formula; theory; Ev(AgInTe2) - Ev(ZnS) [eV]; Ec(AgInTe2) - Ec(ZnS) [eV]
I-42d AgInTe2(110) on F-43m ZnS(110); r²SCAN+rVV10 with HSE06 band edges; 1.25; -1.36